According to r2SCAN, Ni3Sn-type La3Al [P63/mmc] has a volume of 30.9 Å³ per atom.

In the lab, Fe2P (P-62m) shows a formation enthalpy of -163 kJ/mol (298 K). At the PBEsol level, diiron phosphide [No. 140] shows an energy of formation of -0.39 eV per atom.